{"formula": "Y2Co2IrB6", "sg": "Cmmm", "xc": "r2SCAN meta-GGA", "volume [Å³ per atom]": 10.8}